Simulation summary

[r2SCAN] EuRh6Si4 (space group #187): calculated E_gap = 0.00 eV
[r2SCAN] LiAc2PuS5 (space group Cmc21): total magnetic moment per atom = 0.00 μB/atom
[r2SCAN+rVV10] C14H10AgN5O3S2 (space group P2/c): first-neighbor distance r(C–H) = 1.08 angstrom, first-neighbor distance r(O–N) = 1.25 angstrom, first-neighbor distance r(C–N) = 1.32 angstrom, first-neighbor distance r(C–C) = 1.36 angstrom, first-neighbor distance r(C–S) = 1.73 angstrom, first-neighbor distance r(Ag–N) = 2.18 angstrom
[r2SCAN] MgCu8Sn3 (space group P3m1): R(450 nm) = 67 %, R(550 nm) = 74 %, R(633 nm) = 76 %, R(650 nm) = 76 %
[r2SCAN] Ca2Rh2Ga3Sn (space group #8): electric field gradient V_zz at Sn = 12.6 ×10²¹ V/m², η of the EFG at Sn = 0.00
[r2SCAN] LaGe3 (space group #194): first-neighbor distance r(Ge–Ge) = 2.67 angstrom, first-neighbor distance r(La–Ge) = 3.23 angstrom
[r2SCAN] Zr4NiSi (space group #124): DOS at the Fermi level = 0.66 per eV per atom
[r2SCAN] CoPd6Zn5 (space group #71): volume per atom = 13.9 Å^3/atom
[r2SCAN] BaCo6As4 (space group #139): 11 component of the elastic stiffness tensor in Voigt notation = 223 GPa, 12 component of the elastic stiffness tensor in Voigt notation = 87.4 GPa, 13 component of the elastic stiffness tensor in Voigt notation = 80.8 GPa, 33 component of the elastic stiffness tensor in Voigt notation = 161 GPa, 44 component of the elastic stiffness tensor in Voigt notation = 65.3 GPa, 66 component of the elastic stiffness tensor in Voigt notation = 84.2 GPa
[HSE06] C3H10NO3P (space group #4): calculated minimum vertical gap between the valence and conduction bands = 7.47 eV, calculated E_g (with SOC) = 7.47 eV
[r2SCAN] La2RhIr3Si4 (space group #115): La 5d partial density of states at the Fermi level per eV per La atom = 0.60, La 4f partial density of states at the Fermi level per eV per La atom = 0.092, Rh 4d partial density of states at the Fermi level per eV per Rh atom = 0.28, Ir 5d partial density of states at the Fermi level per eV per Ir atom = 0.26, Si 3p partial density of states at the Fermi level per eV per Si atom = 0.19
[r2SCAN] Sr2Ag3InGe4 (space group #115): mean Sr Bader volume = 19.5 Å3, mean Ag Bader volume = 22.4 Å3, mean In Bader volume = 22.2 Å3, mean Ge Bader volume = 23.8 Å3
[r2SCAN] Sc2RhAl3 (space group P63/mmc): electric field gradient V_zz at Al = -1.59 ×10²¹ V/m², η of the EFG at Al = 0.19, size of the Al NMR quadrupolar coupling C_Q = 5.65 MHz, highest pure quadrupole resonance frequency of aluminum = 1.68 MHz
[r2SCAN] EuCu2Ga3 (space group #191): volume per atom = 16.9 Å^3/atom
[r2SCAN] YSc2PuO8 (space group #65): m_e* = 15.00 mₑ
[r2SCAN+rVV10] Li2PuI6 (space group P-31m): maximum local spin magnetic moment μ_spin within a sphere = 4.33 μB